Calculated properties

According to r2SCAN, La$_{2}$RhGa$_{5}$ [#63] has a mean Bader charge (La) of 1.48 e, a mean Bader charge (Rh) of -1.22 e and a mean Bader charge (Ga) of -0.35 e.